monoclinic zirconia, pair made of substitutional germanium on the zirconium site and substitutional hafnium on the zirconium site, charge 0, atom: O with 1 Ge at 1.86 Å, 1 Zr at 2.08 Å and 1 Hf at 2.17 Å, 1.9 Å from the defect
functional: DFT-r2SCAN
ground-state q<sub>Bader</sub>(O): -1.30 e
Bader charge difference Δq of O (defective minus pristine crystal): 0.00 e

amorphous HfO<sub>2</sub> capacitor with W(110) electrodes and 6.2 excess O atoms per nm², O atom (bonded to 1 Al at 1.82 Å, 1 Hf at 2.05 Å and 1 W at 2.12 Å; bonded to the added Al; 1.3 Å outside the electrode's outer plane) at Al on W's site (in the electrode's outer plane) in a stack
functional: DFT-r2SCAN
remark: one small model of the interface; the stack has a lower, rebuilt form
Bader partial charge q of oxygen (ground state): -1.46 e

HZO (Pc), pair made of substitutional nitrogen on the oxygen site and substitutional yttrium on the hafnium site, ferroelectric orthorhombic phase with alternating (001) planes of Hf and Zr, q = +2, at the O site neighboring 2 Zr at 2.04–2.16 Å and 1 Hf at 2.13 Å
functional: DFT-r2SCAN
Bader effective charge of an individual O atom at a distance of 2.7 Å from the defect center: -1.35 e
Bader effective charge of an individual O atom at a distance of 2.8 Å from the defect center: -0.90 e
Bader effective charge of an individual O atom at a distance of 2.9 Å from the defect center: -1.33 e
Bader effective charge of an individual O atom at a distance of 3.0 Å from the defect center: -1.34 e
Bader effective charge of an individual O atom at a distance of 3.2 Å from the defect center: -1.34 e
Bader effective charge of an individual O atom at a distance of 3.3 Å from the defect center: -1.32 e

α-quartz germanium dioxide, pair made of substitutional phosphorus on the germanium site and the germanium vacancy, net charge -3 e
functional: DFT-r2SCAN
partial charge q from Bader analysis of one O atom 4.4 Å away from the defect center, the lower in signed value of 2 types there: -1.43 e
Bader charge of one O atom 4.4 Å from the defect center (higher value of the 2 types at that distance): -1.27 e
Bader effective charge of an individual O atom at a distance of 4.5 Å from the defect center: -1.27 e
Bader effective charge of an individual O atom at a distance of 5.9 Å from the defect center: -1.26 e
Bader effective charge of an individual O atom at a distance of 6.1 Å from the defect center: -1.26 e

alpha-alumina (R-3c), pair made of substitutional calcium on the aluminum site and substitutional hafnium on the aluminum site, net charge -2 e
functional: DFT-r2SCAN
Bader effective charge of an individual O atom at a distance of 1.3 Å from the defect center: -1.53 e
Bader effective charge of an individual O atom at a distance of 1.6 Å from the defect center: -1.55 e
Bader effective charge of an individual O atom at a distance of 2.2 Å from the defect center: -1.61 e
Bader effective charge of an individual O atom at a distance of 2.6 Å from the defect center: -1.62 e
Bader effective charge of an individual O atom at a distance of 2.7 Å from the defect center: -1.64 e
Bader effective charge of an individual Al atom at a distance of 2.8 Å from the defect center: 2.50 e

hydroxylated hexagonal La<sub>2</sub>O<sub>3</sub>(0001) (10.0 OH/nm²), O atom (bonded to C, and to La of the surface; accepting an H bond from O) of intact adsorbed acetylacetone (enol), adsorbate coverage of 0.83 per nm²
functional: r²SCAN on r²SCAN+rVV10 geometries
remark: one of several forms of this termination; the surface is metastable, as it has a lower form; at best metastable, as a reacted form is lower; a bond of the surface opens
ground-state partial charge on O from Bader analysis: -1.29 e

HfO<sub>2</sub>(001) (monoclinic, fluorinated, bridging F: 7.6 nm⁻²), O atom (bonded to Ru; one of 3 alike) of intact adsorbed RuO4, adsorbate coverage of 0.95 per nm²
functional: r²SCAN on r²SCAN+rVV10 geometries
remark: one of several forms of this termination; the surface is metastable, as it has a lower form
ground-state partial charge on O from Bader analysis: -0.51 e

rutile (titanium dioxide), pair made of substitutional magnesium on the titanium site and a hydrogen interstitial defect, charge -1, atom: O with 1 H at 0.98 Å, 1 Mg at 2.07 Å and 2 Ti at 2.09 Å, 1.0 Å from the defect
functional: DFT-r2SCAN
ground-state q<sub>Bader</sub>(O): -1.35 e
Bader charge difference Δq of O (defective minus pristine crystal): -0.18 e

single O atom inserted into amorphous Mo<sub>36</sub>Si<sub>18</sub>N<sub>46</sub>, in one cell, at the highest saddle of the easiest endless path, with nearby atoms Si 1.77, Mo 2.04, Mo 2.14, Mo 2.37, Mo 2.51, Mo 2.61 Å away
functional: DFT-r2SCAN
remark: a learned potential made the glass
Bader charge Q<sub>B</sub> of oxygen: -1.36 e
approximate V̄_O per atom: 5.9 Å3
max. host atom displacement (Mo moves most): 0.49 Å

bare (110)-oriented tungsten surface, O atom (bonded to C and Si, and to 2 W of the surface) of intact adsorbed Si(OEt)4, adsorbate coverage of 0.88 per nm²
functional: r²SCAN on r²SCAN+rVV10 geometries
remark: partly dissociated, with a bond stretched by over 18%; at best metastable, as a reacted form is lower
ground-state partial charge on O from Bader analysis: -1.28 e
Bader charge of O with the core hole (hole charge included): -0.81 e
screening electrons gained by the adsorbate with the core hole (Bader count, which overstates charge transfer): 0.60

surface-fluorinated bixbyite Y<sub>2</sub>O<sub>3</sub>(111) (3.1 F_br/nm²), O atom (in C2H3O2; bonded to C, and to Y of the surface) of reacted acetic acid (split into C2H3O2 (on Y) and H (on O)), adsorbate coverage of 0.52 per nm²
functional: r²SCAN on r²SCAN+rVV10 geometries
remark: other products may be lower
ground-state partial charge on O from Bader analysis: -1.27 e
Bader charge of O with the core hole (hole charge included): -0.72 e
screening electrons gained by the adsorbate with the core hole (Bader count, which overstates charge transfer): 0.15

clean (110) surface of InP, O atom (in O3Ru; bonded to Ru, and to P and In of the surface) of reacted RuO4 (split into O3Ru (on In and P) and O (on In and P)), adsorbate coverage of 0.68 per nm²
functional: r²SCAN on r²SCAN+rVV10 geometries
remark: other products may be lower
ground-state partial charge on O from Bader analysis: -1.38 e
Bader charge of O with the core hole (hole charge included): -0.87 e
screening electrons gained by the adsorbate with the core hole (Bader count, which overstates charge transfer): 0.42